crystal  symmetry  system  functional  result
Sc5Pb3  P63/mcm  (0001) surface  DFT-r2SCAN  surface energy γ 1.0 J/m²
Se3 Te1 Zn4  #160  -  DFT-r2SCAN  maximum directional lattice thermal conductivity at 300 K from the Boltzmann transport equation with r2SCAN 12.49 W/m-K